Within the RPA on a reaction (on r²SCAN's orbitals), Ti2MoTl in P4/mmm is found to have an energy given off on taking up H2 by the RPA of 1.20 eV per molecule.